Calculated properties

Sc2Ge (space group P4/nmm), (001) surface, 22.3 Å film by DFT (LDA) (remark: doubtful: it includes the strain energy of another functional's geometry) -> surface energy per unit area 1.09 J m-2